crystal, system, method, remark, result
"HfO2 covered by crystalline Zr3TiC4, interfacial oxygen 7 nm⁻²", -, r2SCAN, a learned potential made the glass; this method failed its lab check, "Φm,eff 3.804 eV"
MoSi2(001)/Si(110) junction with Zr replacing Mo at the interface, 1.59×10¹⁴ per cm², r2SCAN, the contact is strongly strained; an idealized interface; this method failed its lab check, "E(interstitial in Si interior) − E(main interface site) 4.08 eV; E(Mo site, 2nd MoSi2 atomic layer) − E(main interface site) 0.00 eV; energy for Mo-site substitution in the MoSi2 interior with respect to the main interfacial site 1.64 eV"
Zr on In2AsP(001), -, r²SCAN with HSE06 band edges, this method failed a lab check: a barrier's change between two contacts on one III–V crystal; this method failed a lab check: a barrier's change between two nitrides or other such compounds on Si or Ge, n-SBH -0.17 eV; p-SBH 0.92 eV
Fd-3m SrPd2 (100)/Pnma HfSi (110) junction, -, r²SCAN+rVV10, -, work per unit area to separate the interface into two free surfaces 2.47 J m-2; minimum distance across the interface d_min 2.27 Å; work function of SrPd2 minus that of HfSi 0.05 eV
I4mm Pb2ZrTiO6(110) [perovskite (100)] on Fd-3m MgAl2O4(100), -, r²SCAN+rVV10, -, minimum distance across the interface d_min 1.78 Å
P-3m1 ZrSe2 (0001)/R-3c AlF3 (10-11) junction, -, r²SCAN+rVV10 with HSE06 band edges, -, valence-band offset (ZrSe2 minus AlF3) 7.95 eV; conduction-band offset (ZrSe2 minus AlF3) -1.95 eV
P6_3/mmc V2AlC (0001)/R3m MoS2 (0001) junction, -, r²SCAN+rVV10, this method failed a lab check: work of separation, work per unit area to separate the interface into two free surfaces 2.27 J m-2
K (110) bonded to Mg-ended KMgF3 (001) (cubic perovskite structure), -, r²SCAN+rVV10, -, equilibrium interfacial distance d0 2.18 Å
P6/mmm ThIr5 (11-21) on top of Fmmm Cs2P3 (001), -, r²SCAN+rVV10 with HSE06 band edges, this method failed a lab check: a barrier's change between two metals on one substrate, n-SBH 0.98 eV; p-SBH 0.41 eV
Ni (111) bonded to Sc2O3 (110) (bixbyite structure), -, r²SCAN+rVV10 with HSE06 band edges, -, n-SBH 2.37 eV
Pm-3n Mo3Si (110)/R3m GeTe (11-20) junction, -, r²SCAN+rVV10, this method failed a lab check: work of separation, work per unit area to separate the interface into two free surfaces 3.35 J m-2
Fd-3m ZrW2 (110)/Pm-3m RbHgF3 (110) junction, -, r²SCAN+rVV10, this method failed a lab check: work of separation, work per unit area to separate the interface into two free surfaces 3.74 J m-2
F-43m BeTe (110)/I-42d ZnGeAs2 (110) junction, -, HSE06, not checked against measurements, valence-band offset (BeTe minus ZnGeAs2) -0.26 eV; conduction-band offset (BeTe minus ZnGeAs2) 1.07 eV
InAs0.1875Sb0.8125/In0.6875Al0.3125As0.0625Sb0.9375 on InAs0.1875Sb0.8125(001), -, HSE06+SOC, a layer has next to no gap, conduction-band offset (In0.6875Al0.3125As0.0625Sb0.9375 minus InAs0.1875Sb0.8125) 0.460 eV; valence-band offset (InAs0.1875Sb0.8125 minus In0.6875Al0.3125As0.0625Sb0.9375) 0.047 eV; computed band gap of InAs0.1875Sb0.8125 -0.016 eV; computed band gap of In0.6875Al0.3125As0.0625Sb0.9375 0.490 eV
MoSeTe/Bi2Se3 van der Waals heterostructure, -, r²SCAN+rVV10 with HSE06 band edges, "unreliable, as it has next to no gap; this method failed a lab check: barrier for holes", valence-band offset (Bi2Se3 minus MoSeTe) -1.185 eV
P6_3/mmc Sr (0001)/R3m ZrCl2 (0001) junction, -, r²SCAN+rVV10, -, minimum distance across the interface d_min 3.02 Å; dipole-induced potential shift at the interface -0.88 eV
TaC on CdTe(110), -, r²SCAN with HSE06 band edges, this method failed a lab check: a barrier's change between two contacts on one III–V crystal; this method failed a lab check: a barrier's change between two nitrides or other such compounds on Si or Ge, n-SBH -0.21 eV; p-SBH 1.45 eV
TiPt3 deposited on AlGaAs2 (110), -, r²SCAN with HSE06 band edges, this method failed its lab check, n-SBH 0.74 eV; p-SBH 1.00 eV
Pmc2_1 AlGaN2 (100)/P4/mmm TiAl (101) junction, -, r²SCAN+rVV10, an idealized interface; this method failed its lab check, clamped-ion inverse interface capacitance -1.0 m²/F; EOT adder in the frozen-ion approximation -0.4 Å
MoSi2N4 monolayer/Ir (111), -, r²SCAN+rVV10, -, work of separation without relaxation 0.500 J m-2; monolayer–substrate separation 3.263 Å; contact work function 5.591 eV; VL shift on addition of the two-dimensional layer -0.907 eV
R-3m NaHoS2(10-14) on F-43m YPtSb(110), -, r²SCAN+rVV10 with HSE06 band edges, 4f levels left out, valence-band offset (NaHoS2 minus YPtSb) -2.67 eV; conduction-band offset (NaHoS2 minus YPtSb) -0.20 eV
R-3m Bi2Se3 (0001)/Fm-3m ZrO2 (111) junction, -, r²SCAN+rVV10 with HSE06 band edges, -, valence-band offset (Bi2Se3 minus ZrO2) 1.96 eV
TiAl (101) bonded to Sr-ended SrHfO3 (010) (orthorhombic perovskite structure), -, r²SCAN+rVV10, this method failed a lab check: a work of adhesion's change between two substrates, reversible work per unit area to separate the interface into two free surfaces 1.16 J m-2; work of adhesion (limited to the metal's work of cohesion) 1.16 J m-2; contact angle 116 deg
Lu2Si2O7 deposited on 4H-SiC, -, r²SCAN with hybrid band edges, a learned potential made the glass, valence-band offset (4H-SiC minus Lu2Si2O7) 2.694 eV
P4/mbm V3B2 (201)/Pnma YScO3 (001) junction, -, r²SCAN+rVV10, this method failed a lab check: work of separation, work per unit area to separate the interface into two free surfaces 2.68 J m-2
Al0.75Ga0.25N/AlN on Al0.75Ga0.25N(0001), -, HSE06+SOC, -, conduction-band offset (AlN minus Al0.75Ga0.25N) 0.458 eV; computed band gap of Al0.75Ga0.25N 4.920 eV; computed band gap of AlN 5.496 eV
PtTeSe/phosphorene van der Waals heterostructure, -, r²SCAN+rVV10, -, binding energy between the layers 18.82 meV Å⁻²; interlayer distance d 3.308 Å; interface dipole (ID) 0.111 eV
Au (111) bonded to KCl (110) (rock salt structure), -, r²SCAN+rVV10, -, equilibrium interfacial distance d0 2.96 Å
Si0.8Zr0.2O2 deposited on GaN, -, r²SCAN with hybrid band edges, a learned potential made the glass, valence-band offset (GaN minus Si0.8Zr0.2O2) 2.327 eV
HfO2 covered by Mg3Ti, -, r2SCAN, a learned potential made the glass, work function of the separated electrode 3.470 eV
"In0.6875Ga0.3125As/InAs0.3125P0.6875 heterojunction, pseudomorphic on AlAs0.5Sb0.5(001)", -, HSE06+SOC, -, conduction-band offset (InAs0.3125P0.6875 minus In0.6875Ga0.3125As) 0.269 eV; valence-band offset (In0.6875Ga0.3125As minus InAs0.3125P0.6875) 0.277 eV; computed band gap of In0.6875Ga0.3125As 0.468 eV; computed band gap of InAs0.3125P0.6875 1.014 eV
Pm-3m YPd3 (100)/P4_2/mnm MgF2 (100) junction, -, r²SCAN+rVV10, this method failed a lab check: work of separation, work per unit area to separate the interface into two free surfaces 0.66 J m-2